Simulation summary

formula	space group	system	theory	remark	DOS near EF (about ±0.4 eV) [states/eV per atom]
Ta2Nb5	C2/m	Mo substituting for Nb (next to 9 Nb and 5 Ta), 1 in 20	DFT (PBEsol)	-	1.304
ScRhIn₅	P4/mmm	neutral indium antisite on the scandium site (In_{Sc}), supercell of 28 atoms	optB88-vdW	-	0.396
Y₃ScAl₄	P4/mmm	substitutional zinc impurity at the aluminum site (Zn_{Al}) (8-fold site), 1-in-16 replacement	r2SCAN meta-GGA	-	0.438
Y₅Sc₄Rh₄	I4/m	-	r2SCAN+rVV10+SOC	-	0.936
Ta₄NbMo₂C₇	Cm	-	HISS	-	0.281
La₅CoSn	P4/mmm	substitutional gold impurity at the cobalt site (Au_{Co}), 1-in-4 replacement	DFT (PBEsol)	-	1.186
Ti₆AuAs₂	P31m	neutral carbon in an interstitial position (Cᵢ), supercell of 27 atoms	HSE06 hybrid DFT	-	0.440
Au₄In₃Sb	I4/mmm	-	r2SCAN meta-GGA	doubtful	0.316
TiNbGaC	P-3m1	neutral C vacancy (next to 6 Nb), 32-atom cell	DFT (PBEsol)	-	0.515
Ti₂IrCo₂PtAl₂	P4̄m2	-	N12	doubtful: the average over energy may be far from the value at the Fermi level itself, and can even change the other way	0.631
manganese	Fm3̄m	iron substitutional (Fe_{Mn}), 1-in-27 replacement	r2SCAN meta-GGA	-	1.347
beta-tungsten diphosphide	-	substitutional lead impurity at the tungsten site (Pb_{W}), 1-in-12 replacement	HSE06 hybrid DFT	-	0.197